DFT results

Compound & Space group & Case & Method & Remark & Result \\
\hline
gas-phase reaction CoCp(CO)(thf) → CoCp(CO) + THF & - & thf: tetrahydrofuran & a collision-limit estimate on PBE0-D3(BJ) & not checked against measurements; a ground state's spin is unsure; at the collision or kT/h limit & common logarithm of an upper bound on the high-pressure-limit rate constant in s⁻¹ at 200 °C 13.0 \\
sapphire (aluminum oxide) & - & substitutional Ru on the Al site (RuAl), M$_{tot}$ = 1 μ_B at q = -4, M$_{tot}$ = 0 μ_B at q = -5 & HISS & one charge is never the lowest (negative U); an unsure charge correction; such barriers missed their lab check, and real ones can be far lower & ΔE$_b$ for electron capture, q = -4 (classical, from potential energy curves along the configuration coordinate) 0.02 eV; Marcus-theory energy barrier to electron capture, initial charge -4 0.01 eV \\
a-InGaZnO (In:Ga:Zn = 4:2:3) & - & O atom (bonded to 3 In; 3.14 Å from the defect) at an O vacancy holding one H (charge -1; as H on metal; the missing O was bonded to 1 In, 1 Ga and 2 Zn; nearest metals Zn at 1.6 Å, In at 2.0 Å, In at 2.2 Å, Zn at 2.3 Å and Ga at 3.0 Å) & r2SCAN meta-GGA & such values missed their lab check; a learned potential made the glass; it may ionize in a larger cell; metals trap two of the electrons, and in HSE06 such forms are almost never as stable as charge +1 & ¹⁷O C_Q 5.81 MHz; quadrupole asymmetry parameter η 0.21 \\
third intermediate in the aqueous cleavage of the Si-Si bond of SiH2(SiH3)-SiH3 (a cluster model of silicon) by F⁻ & - & 1 further explicit water, etchant at 1 mol/L, associative path; at this point: with the bond broken and a new group on the center & ωB97M-V/SMD//B3LYP-D4 & - & q$_{IAO}$(central Si) 0.89 e; net atomic charge of the leaving Si from IAO population analysis -0.29 e \\
an O vacancy near the interface of Al2O3 on GaN(0001) & - & 3.6 Å into the amorphous Al2O3 from interface 1, the Ga face, (0001), of GaN against Al2O3, at a site bonded to 3 Al, Fermi level at the VBM of GaN, against O2 molecules & HISS & one site in one model; not checked against measurements & formation energy, charge state +1 3.50 eV; formation energy, charge state 0 6.69 eV \\
heterostructure of monolayer WS$_2$ on polar monolayer CuGaP$_2$Se$_6$ & - & 2x2 on 1x1, misfit strain in the polar layer, difference between its polarization states, P toward WS$_2$ minus P away & rev-vdW-DF2 & not checked against measurements & energy difference per unit area (final minus initial) -1.58 meV/Å^2; change in electrostatic potential discontinuity (vacuum above the slab minus vacuum below it) 0.577 V; change in the valence band discontinuity ΔE$_v$ (WS$_2$ minus polar layer) -0.230 eV; change in conduction band offset (WS$_2$ CBM minus polar-layer CBM) -0.298 eV; average ESP shift at WS$_2$ sites relative to polar-layer sites 0.249 V \\
gas-phase reaction Sr(OiPr)2 → Sr(OH)(OiPr) + propene & - & - & ωB97M-V//PBE0-D3(BJ) & not checked against measurements & ΔH‡ (298 K), one step 255.1 kJ mol⁻¹; ΔG‡ (298 K, 1 bar), one step 255 kJ mol⁻¹; ΔG‡ (500 K, 1 bar), one step 255 kJ mol⁻¹; ΔG‡ (700 K, 1 bar), one step 256 kJ mol⁻¹ \\
one Ti atom on a substrate-free 1T-HfS$_2$ single layer with an isolated S vacancy in the upper atomic plane of S & - & adatom site after deposition from below & r2SCAN+rVV10 & - & Bader effective charge of Ti, positive for electron loss 1.03 e; site-projected moment of Ti (Hirshfeld scheme) 0.00 μ_B; net spin moment 0 μ_B; nearest-neighbor Ti–S distance 2.31 Å; nearest-neighbor Ti–Hf distance 2.92 Å \\
isolated Ge⁰–Xe⁰ atom pair & - & pair energy minus the sum of the isolated-atom energies, lowest state found & scalar-relativistic CCSD(T) & not checked against measurements & interaction potential at an internuclear distance of 2.2 Å 2.293 eV; interaction potential at an internuclear distance of 2.4 Å 0.991 eV; interaction potential at an internuclear distance of 2.6 Å 0.366 eV; interaction potential at an internuclear distance of 2.8 Å 0.079 eV; interaction potential at an internuclear distance of 3 Å -0.042 eV \\
otherwise H-covered Si(001)-2×1 with rebonded SB steps & - & reaction B(CH3)3(g) → B(CH3)2* + CH3* (dissociative adsorption) at two neighbouring rebonded atoms at a step's foot (bare Si and bare Si), 4.73 nm² cell & r2SCAN+rVV10 & this method missed its lab check on barriers & forward reaction barrier from the adsorbed state 0.19 eV; E$_{TS}$ relative to separated reactants -0.42 eV; reverse activation energy 1.90 eV \\
one H atom captured by and sitting in an O vacancy of amorphous In$_2$O$_3$ & - & H bound to a pair of In atoms at distances of 1.92 and 2.11 Å, q = 0, no O closer to H than the one at 2.65 Å & r2SCAN meta-GGA & a learned potential made the glass & QTAIM charge of H -0.49 e \\
gaseous RuI3⁻ & - & anion of: ruthenium triiodide & ωB97M-V//ωB97X-D3(BJ) & - & spin degeneracy of the electronic ground state 5 \\
the reaction COOH* → CO2* + H* on Mo(110) & - & - & harmonic transition-state theory on optB88-vdW//rev-vdW-DF2 & the same calculation in rev-vdW-DF2 missed its lab check on barriers & 200 °C forward rate constant, log10(k/s⁻¹) 6.8; 300 °C forward rate constant, log10(k/s⁻¹) 7.8; 400 °C forward rate constant, log10(k/s⁻¹) 8.6; lg(k$_{rev}$/s⁻¹) at 300 °C, site-normalised, unit coverages -0.1 \\
4H-SiC & P63mc & vacancy of C, on the quasi-cubic site of C, net spin 1 μB at charge -1 and 0 μB at charge -2 & r2SCAN meta-GGA & one charge is never the lowest (negative U); this level is far from its measurements; this method missed its lab check & transition level ε(2−/−) measured from the VBM 2.35 eV; transition level ε(2−/−) measured down from the CBM 0.26 eV \\
isolated Se⁰–Tl⁰ atom pair & - & lowest-lying electronic state obtained & scalar-relativistic r2SCAN & - & highest occupied orbital eigenvalue ε$_H$ at 0.35 Å -4.39 eV; highest occupied orbital eigenvalue ε$_H$ at 0.4 Å -4.16 eV; highest occupied orbital eigenvalue ε$_H$ at 0.45 Å -2.93 eV; highest occupied orbital eigenvalue ε$_H$ at 0.5 Å -3.05 eV; highest occupied orbital eigenvalue ε$_H$ at 0.6 Å -3.27 eV; highest occupied orbital eigenvalue ε$_H$ at 0.7 Å -2.73 eV \\
amorphous Al3O3N & - & reaction Al-O + H2O → Al-OH + H-O of one molecule with one Al-O bond, at one 1.79 Å bond picked as typical, with the attacked Al bonded to 2 O and 2 N, and the leaving O to 3 Al at angles of 89° and 131° to the bond & rev-vdW-DF2 on r2SCAN+rVV10 geometries & not checked against measurements; a learned potential made the glass; other bonds change too; the search is unsure in glasses with a metal & initial-state energy (molecule next to the bond) referenced to the free gas and the bare glass 1.35 eV \\
a-InGaZnO$_4$ obtained at a quenching rate of 270 K ps⁻¹ & - & Ga atom (neighbours O at 1.82, 1.84, 1.87 and 1.94 Å; nearest metal Zn at 3.15 Å), defect-free, melt-quenched sample 7 & HSE06 ΔSCF on r2SCAN geometries & not checked against measurements; a learned potential made the glass & Ga 2p chemical shift in binding energy, referenced to the average of all Ga sites in the defect-free film 0.04 eV \\
the aqueous oxidation of the Ge-Si bond of Ge(OSiH3)3-SiH3 (a cluster model of SiGe under its native oxide) by peracetic acid & - & 3 further explicit waters, etchant at 1 mol/L, multistep oxidation & ωB97M-V/SMD//B3LYP-D4 & this method missed its lab check; no saddle was found, so a constrained structure stands in for it & electronic energy of the first transition state (Si-O bond formation) relative to the separated reactants -22.7 kJ mol⁻¹ \\
amorphous In-Ga-Zn oxide (In:Ga:Zn = 1:3:2) & - & Ga atom (bonded to 4 O; 1.91 Å from the defect) at an O vacancy (charge +2; the missing O was bonded to 3 Ga; nearest metals Ga at 1.9 Å, Ga at 1.9 Å, Ga at 2.4 Å, Zn at 2.7 Å and Zn at 3.1 Å) & r2SCAN meta-GGA & not checked against measurements; a learned potential made the glass; without the cell's charged background, about 0.2 eV higher per unit of positive charge; with the core hole its sign may differ & initial-state Ga 1s binding energy relative to the average for gallium in the defect-free film 0.64 eV; Ga 1s binding energy shift without final-state effects, relative to the same atom in the absence of the defect 0.75 eV \\
Cu/1H-WS$_2$ free-standing monolayer with one S2 double vacancy, both S atoms of a column removed (one Cu atom) & - & at its final position after adsorption & r2SCAN+rVV10 & this method missed its lab check & vertical distance from the sheet midplane 1.95 Å \\
HfO2 & Pca21 & interstitial Si & r2SCAN with HSE06 band edges & a lower state may be missing; a further charge may be stable & highest thermodynamically stable charge state 4 e; q$_{min}$ (lowest stable charge state) -4 e \\
electron-induced cleavage of a free BBr$_2$(SH) molecule into neutral BBr$_2$, the SH⁺ fragment ion and 2 outgoing electrons & - & - & B2GP-PLYP-D3(BJ)//ωB97X-D3(BJ) & not checked against measurements & thermochemical threshold at 0 K 14.69 eV \\
reaction Co(tmeda)* → Co* + tmeda* on Al/Co-terminated CoAl(110) & - & tmeda: tetramethylethylenediamine & harmonic transition-state theory on RPBE//rev-vdW-DF2 & may include the slab's own magnetism; the program warned about an electronic state; no saddle was found on the path & 200 °C forward rate constant, log10(k/s⁻¹) -2.6; 300 °C forward rate constant, log10(k/s⁻¹) 0.3; 400 °C forward rate constant, log10(k/s⁻¹) 2.3; lg(k$_{rev}$/s⁻¹) at 300 °C, site-normalised, unit coverages 10.7 \\
gas-phase reaction NbCl4 → NbCl3 + Cl & - & - & a collision-limit estimate on PBE0-D3(BJ) & not checked against measurements & common logarithm of an upper bound on the high-pressure-limit rate constant in s⁻¹ at 200 °C -27.1; common logarithm of an upper bound on the high-pressure-limit rate constant in s⁻¹ at 300 °C -19.4; common logarithm of an upper bound on the high-pressure-limit rate constant in s⁻¹ at 400 °C -14.0 \\